First-principles data

Compound & Symmetry & Functional & Remark & Result \\
\hline
Ce1 Cl6 Na1 Tl1 & P-31c, #163 & r2SCAN+rVV10 & has imaginary modes & phonon ω$_{min}$ (imaginary modes negative) -13 1/cm; high-frequency edge of the phonon DOS 298 1/cm; maximum ω$_{LO}$(Γ) 298 1/cm \\
Bi2MgO4 & P42/mbc & r2SCAN & has imaginary modes & phonon ω$_{min}$ (imaginary modes negative) -13 1/cm; high-frequency edge of the phonon DOS 703 1/cm \\
SrVOF5 & Pbcm & r2SCAN & has imaginary modes & phonon ω$_{min}$ (imaginary modes negative) -35 1/cm; high-frequency edge of the phonon DOS 1101 1/cm; maximum ω$_{LO}$(Γ) 1101 1/cm \\
Pr2Mn3Sb4S12 & P-1 & r2SCAN & has imaginary modes & phonon ω$_{min}$ (imaginary modes negative) -30 1/cm; high-frequency edge of the phonon DOS 338 1/cm; maximum ω$_{LO}$(Γ) 337 1/cm \\